Compound & Space group & System & Theory & Remark & Result \\
\hline
MgCa₅Te₄S₂ & C2/m & - & HSE06 & - & computed VBM–CBM gap 2.5 eV \\
Al₃PAsSb & C222₁ & neutral Sb antisite on the P site (Sb_P), 24-site supercell, all Δμ = 0 relative to the elemental phases & HSE06 & doubtful: it includes the strain energy of another functional's geometry & E_f 1.2 eV \\